| Formula | Symmetry | Method | Effective mass of electrons [m0] | experimental value |
|---|---|---|---|---|
| Ba3Mg2Bi4 | C2/m | r2SCAN+rVV10 | 0.71 | - |
| α-CsHF2 | I4/mcm | r²SCAN | 0.53 | - |
| CaGeSe2 | Pm | r2SCAN+rVV10 | 0.31 | - |
| Ba2Cu2F7 | P-1 | r²SCAN | 33.00 | - |
| Ba4PtO6 | R-3c | r²SCAN | 2.20 | - |
| LaAlMoO6 | P312 | r²SCAN | 1.50 | - |
| Rb2SiCl6 | Fm-3m | r2SCAN+rVV10 | 0.57 | - |
| CsCuCrCl6 | C2 | r2SCAN+U+rVV10 | 25.00 | - |
| K2Mg3F8 | C2/m | r²SCAN | 0.60 | - |
| AgNiO(AsO4) | P-1 | r2SCAN+U | 4.70 | - |
| BiCuO2 | Immm | r²SCAN | 0.40 | - |
| delta-WO3 | - | r²SCAN | 0.51 | WO3 (P21/c): electron mass 0.9 m_e (298 K, approximate value) |
| BaCu2Ge2O7 | Pnma | r²SCAN | 7.80 | - |
| PbBi2CdO6 | R3 | r²SCAN | 2.60 | - |
| KAgYBr5 | C2/c | r2SCAN+rVV10 | 0.80 | - |
| Rb5O2Cl | I4/mcm | r2SCAN+rVV10 | 0.42 | - |